First-principles data

SbSc, (001) surface slab, about 12 Å thick, with Lu for the outermost Sc / DFT-PBEsol / work function 4.1 eV
BiIn2Sb(0 1 0) surface (space group P2_1/m, #11), 4.8 Å film / DFT (LDA) / work function 4.4 eV
B11 AgZr(1 0 0) surface (space group P4/nmm, #129), 5.2 Å film / DFT (LDA) / work function 3.9 eV
hcp Cu(11-20) surface (space group P6_3/mmc, #194), 7.7 Å film / DFT (LDA) / work function 4.8 eV [experiment: Cu (Fm-3m): work function 4.6 eV (typical value)]